First-principles data

KCeTe$_2$ [R$\bar{3}$m, rhombohedral]
functional: r²SCAN+rVV10
shear modulus: 17.3 GPa
Young's modulus: 43.3 GPa
Poisson ratio: 0.25
density: 4.78 g/cm³
hydrostatic bulk modulus: 28.6 GPa
universal anisotropy index: 1.1

SrMg$_6$Si$_2$ [P4/mmm, tetragonal]
functional: r2SCAN
shear modulus: 34.6 GPa
Young's modulus: 83.5 GPa
Poisson ratio: 0.21
density: 2.36 g/cm³
hydrostatic bulk modulus: 47.6 GPa
universal anisotropy index: 0.04

Sr$_8$Bi$_5$Se [I$\bar{4}$, tetragonal]
functional: r²SCAN+rVV10
shear modulus: 17.1 GPa
Young's modulus: 43.7 GPa
Poisson ratio: 0.28
density: 6.06 g/cm³
hydrostatic bulk modulus: 33.0 GPa
universal anisotropy index: 0.80

Ba$_{20}$Ta$_8$O$_{39}$ [C2, monoclinic]
functional: r2SCAN
shear modulus: 43.3 GPa
Young's modulus: 113 GPa
Poisson ratio: 0.30
density: 7.05 g/cm³
hydrostatic bulk modulus: 94.5 GPa
universal anisotropy index: 0.20

Sm2Ni2In [Cmmm]
functional: r2SCAN
shear modulus: 34.5 GPa
Young's modulus: 90.2 GPa
Poisson ratio: 0.31
density: 8.34 g/cm³
hydrostatic bulk modulus: 78.7 GPa
universal anisotropy index: 0.76

SrZn$_2$GeSi [I4mm, tetragonal]
functional: r2SCAN
shear modulus: 40.3 GPa
Young's modulus: 101 GPa
Poisson ratio: 0.25
density: 5.40 g/cm³
hydrostatic bulk modulus: 67.1 GPa
universal anisotropy index: 0.03

Zr$_3$RhPdAuZn$_3$ [P$\bar{6}$, hexagonal]
functional: r2SCAN
shear modulus: 50.3 GPa
Young's modulus: 135 GPa
Poisson ratio: 0.34
density: 9.30 g/cm³
hydrostatic bulk modulus: 140 GPa
universal anisotropy index: 0.34

CsNaHgSe$_2$ [Cmme, orthorhombic]
functional: r²SCAN+rVV10
shear modulus: 9.4 GPa
Young's modulus: 24.0 GPa
Poisson ratio: 0.28
density: 5.27 g/cm³
hydrostatic bulk modulus: 17.9 GPa
universal anisotropy index: 0.20

Ba$_2$Pd$_2$Sn [Fdd2, orthorhombic]
functional: r2SCAN
shear modulus: 16.2 GPa
Young's modulus: 43.1 GPa
Poisson ratio: 0.33
density: 7.06 g/cm³
hydrostatic bulk modulus: 41.2 GPa
universal anisotropy index: 0.84

CeNi$_2$Si$_2$ [I4/mmm, tetragonal]
functional: r2SCAN
shear modulus: 72.0 GPa
Young's modulus: 184 GPa
Poisson ratio: 0.28
density: 6.78 g/cm³
hydrostatic bulk modulus: 137 GPa
universal anisotropy index: 0.10

rhombohedral CaUO$_4$
functional: r2SCAN
shear modulus: 66.9 GPa
Young's modulus: 175 GPa
Poisson ratio: 0.31
density: 7.44 g/cm³
hydrostatic bulk modulus: 154 GPa
universal anisotropy index: 0.83
observed: density = 7.45 g/cm³

tetragonal CeCo2P2 [I4/mmm]
functional: r2SCAN
shear modulus: 109 GPa
Young's modulus: 258 GPa
Poisson ratio: 0.19
density: 7.42 g/cm³
hydrostatic bulk modulus: 136 GPa
universal anisotropy index: 0.29

Fe$_3$Ni [R$\bar{3}$m, rhombohedral]
functional: r2SCAN
shear modulus: 87.1 GPa
Young's modulus: 226 GPa
Poisson ratio: 0.30
density: 8.16 g/cm³
hydrostatic bulk modulus: 189 GPa
universal anisotropy index: 1.1

CaBi$_3$S$_6$ [P2$_1$/m, monoclinic]
functional: r²SCAN+rVV10
shear modulus: 16.0 GPa
Young's modulus: 42.8 GPa
Poisson ratio: 0.34
density: 5.69 g/cm³
hydrostatic bulk modulus: 43.0 GPa
universal anisotropy index: 1.5

Ca$_6$In$_5$Bi [Cmmm, orthorhombic]
functional: r2SCAN
shear modulus: 21.3 GPa
Young's modulus: 53.6 GPa
Poisson ratio: 0.26
density: 4.92 g/cm³
hydrostatic bulk modulus: 36.9 GPa
universal anisotropy index: 1.1

FeCuZn2 [P4/mmm]
functional: r2SCAN
shear modulus: 46.5 GPa
Young's modulus: 125 GPa
Poisson ratio: 0.34
density: 8.30 g/cm³
hydrostatic bulk modulus: 133 GPa
universal anisotropy index: 4.3

monoclinic CuNb2O6 [P21/c]
functional: r2SCAN
shear modulus: 59.3 GPa
Young's modulus: 153 GPa
Poisson ratio: 0.29
density: 5.58 g/cm³
hydrostatic bulk modulus: 115 GPa
universal anisotropy index: 0.48
observed: CuNb2O6 (phase not stated): density = 5.6 g/cm³

Co3Sb(PO4)4 [Pm]
functional: r²SCAN+U
shear modulus: 46.7 GPa
Young's modulus: 110 GPa
Poisson ratio: 0.18
density: 4.09 g/cm³
hydrostatic bulk modulus: 56.7 GPa
universal anisotropy index: 0.35

Ba(OH)I·4H2O [P-1]
functional: r²SCAN+rVV10
shear modulus: 9.1 GPa
Young's modulus: 24.7 GPa
Poisson ratio: 0.35
density: 3.07 g/cm³
hydrostatic bulk modulus: 27.7 GPa
universal anisotropy index: 1.1

YAuOSe [Cmme, orthorhombic]
functional: r2SCAN
shear modulus: 39.3 GPa
Young's modulus: 103 GPa
Poisson ratio: 0.31
density: 8.41 g/cm³
hydrostatic bulk modulus: 89.2 GPa
universal anisotropy index: 0.89

Mg$_2$Rh$_4$Ga$_3$ [C2/m, monoclinic]
functional: r2SCAN
shear modulus: 69.7 GPa
Young's modulus: 180 GPa
Poisson ratio: 0.29
density: 8.40 g/cm³
hydrostatic bulk modulus: 139 GPa
universal anisotropy index: 0.17

BaPt$_4$Ga$_6$ [P$\bar{6}$m2, hexagonal]
functional: r2SCAN
shear modulus: 43.5 GPa
Young's modulus: 117 GPa
Poisson ratio: 0.35
density: 11.3 g/cm³
hydrostatic bulk modulus: 126 GPa
universal anisotropy index: 0.36

Pd$_8$Al$_{21}$ [I4$_1$/a, tetragonal]
functional: r2SCAN
shear modulus: 58.8 GPa
Young's modulus: 153 GPa
Poisson ratio: 0.30
density: 5.23 g/cm³
hydrostatic bulk modulus: 125 GPa
universal anisotropy index: 0.03

La$_2$CoGa$_6$ [Fm$\bar{3}$m, cubic]
functional: r2SCAN
shear modulus: 42.8 GPa
Young's modulus: 108 GPa
Poisson ratio: 0.27
density: 7.15 g/cm³
hydrostatic bulk modulus: 77.2 GPa
universal anisotropy index: 0.59